## orthorhombic Ni7Pt3 in Pmm2, V_Ni^{×} defect
DFT-r2SCAN results
change in total supercell magnetisation on introducing a vacancy: -0.90 μ_B

## orthorhombic MoGa2 in Cmcm, (010) slab
RPBE results
DFT (RPBE) adsorption energy for H*: -0.07 eV
ΔE_OH* (RPBE): 0.318 eV
DFT-RPBE adsorption energy of atomic hydrogen minus that of OH: -0.39 eV